{"compound": "Mg6AgSn", "space_group": "P4/mmm", "system": "lattice fixed to that of Mg6InSn", "method": "PBEsol", "ab-plane electron-phonon resistivity at 300 K [uOhm cm]": 10.95, "phonon contribution to the c-axis resistivity at 300 K [uOhm cm]": 10.24, "EPC constant λ": 0.479, "average distance an electron travels between collisions at 300 K [nm]": 10.60}
{"compound": "BaScPd2Ga2", "space_group": "P-3m1", "method": "r2SCAN", "ab-plane electron-phonon resistivity at 300 K [uOhm cm]": 36.62, "phonon contribution to the c-axis resistivity at 300 K [uOhm cm]": 136.7, "EPC constant λ": 0.656, "average distance an electron travels between collisions at 300 K [nm]": 3.473}
{"compound": "Co2Ge2Si", "space_group": "P-3m1", "method": "r2SCAN", "ab-plane electron-phonon resistivity at 300 K [uOhm cm]": 45.78, "phonon contribution to the c-axis resistivity at 300 K [uOhm cm]": 46.64, "EPC constant λ": 0.339, "average distance an electron travels between collisions at 300 K [nm]": 5.557}
{"compound": "BaCaAgAu2", "space_group": "I-4m2", "method": "r2SCAN", "ab-plane electron-phonon resistivity at 300 K [uOhm cm]": 25.21, "phonon contribution to the c-axis resistivity at 300 K [uOhm cm]": 13.65, "EPC constant λ": 0.273, "average distance an electron travels between collisions at 300 K [nm]": 11.27}
{"compound": "CaLuSe2", "space_group": "R-3m", "method": "r2SCAN", "ab-plane electron-phonon resistivity at 300 K [uOhm cm]": 22.36, "phonon contribution to the c-axis resistivity at 300 K [uOhm cm]": 30.85, "EPC constant λ": 0.355, "average distance an electron travels between collisions at 300 K [nm]": 7.378}
{"compound": "BaSrPd2As2", "space_group": "P-3m1", "method": "r2SCAN", "ab-plane electron-phonon resistivity at 300 K [uOhm cm]": 24.00, "EPC constant λ": 0.602}
{"compound": "SrRu2P2", "space_group": "I4/mmm", "method": "PBEsol", "ab-plane electron-phonon resistivity at 300 K [uOhm cm]": 25.52, "phonon contribution to the c-axis resistivity at 300 K [uOhm cm]": 21.22, "EPC constant λ": 0.311, "average distance an electron travels between collisions at 300 K [nm]": 8.642}
{"compound": "CaNi2As2", "space_group": "I4/mmm", "method": "r2SCAN", "ab-plane electron-phonon resistivity at 300 K [uOhm cm]": 30.96, "phonon contribution to the c-axis resistivity at 300 K [uOhm cm]": 16.12, "EPC constant λ": 0.469, "average distance an electron travels between collisions at 300 K [nm]": 5.647}
{"compound": "W5NbAl2", "space_group": "P-4m2", "method": "r2SCAN", "ab-plane electron-phonon resistivity at 300 K [uOhm cm]": 25.50, "phonon contribution to the c-axis resistivity at 300 K [uOhm cm]": 24.84, "EPC constant λ": 0.281, "average distance an electron travels between collisions at 300 K [nm]": 8.160}
{"compound": "bcc Ta", "system": "uniaxial [111] strain of +2.4%", "method": "r2SCAN", "remark": "doubtful: two programs disagree under PBEsol", "ab-plane electron-phonon resistivity at 300 K [uOhm cm]": 15.76, "phonon contribution to the c-axis resistivity at 300 K [uOhm cm]": 15.53, "EPC constant λ": 1.086, "expt.": "unstrained Ta (Im-3m): electron–phonon coupling constant = 0.68 (tunnelling); unstrained Ta (bcc, Im-3m): resistivity = 12.45 μΩ cm (298 K), resistivity = 13 μΩ cm (298 K)"}
{"compound": "TiTaInC", "space_group": "P-6m2", "system": "lattice fixed to that of TiVInC", "method": "PBEsol", "ab-plane electron-phonon resistivity at 300 K [uOhm cm]": 17.34, "phonon contribution to the c-axis resistivity at 300 K [uOhm cm]": 34.81, "EPC constant λ": 0.219, "average distance an electron travels between collisions at 300 K [nm]": 12.62}
{"compound": "Zr2Cu2GeSiSb2", "space_group": "P-4m2", "system": "on the lattice of Zr2Cu2GeSiAs2", "method": "PBEsol", "ab-plane electron-phonon resistivity at 300 K [uOhm cm]": 16.88, "phonon contribution to the c-axis resistivity at 300 K [uOhm cm]": 46.87, "EPC constant λ": 0.201, "average distance an electron travels between collisions at 300 K [nm]": 14.71}
{"compound": "Ti3CuN", "space_group": "P63/mmc", "system": "on the lattice of Ti3AuN", "method": "r2SCAN", "remark": "doubtful", "ab-plane electron-phonon resistivity at 300 K [uOhm cm]": 99.09, "phonon contribution to the c-axis resistivity at 300 K [uOhm cm]": 76.36, "EPC constant λ": 0.281, "average distance an electron travels between collisions at 300 K [nm]": 2.849}
{"compound": "trigonal Ti2C", "space_group": "R-3m", "method": "r2SCAN", "ab-plane electron-phonon resistivity at 300 K [uOhm cm]": 24.66, "phonon contribution to the c-axis resistivity at 300 K [uOhm cm]": 50.33, "EPC constant λ": 0.403, "average distance an electron travels between collisions at 300 K [nm]": 4.637}
{"compound": "ordered Zr0.5Hf0.5Ga3", "space_group": "P4/mmm", "method": "r2SCAN", "ab-plane electron-phonon resistivity at 300 K [uOhm cm]": 13.61, "phonon contribution to the c-axis resistivity at 300 K [uOhm cm]": 13.51, "EPC constant λ": 0.654, "average distance an electron travels between collisions at 300 K [nm]": 6.984}
{"compound": "Ta4NbWC3", "space_group": "P3m1", "method": "r2SCAN", "ab-plane electron-phonon resistivity at 300 K [uOhm cm]": 18.92, "phonon contribution to the c-axis resistivity at 300 K [uOhm cm]": 13.60, "EPC constant λ": 0.239, "average distance an electron travels between collisions at 300 K [nm]": 12.94}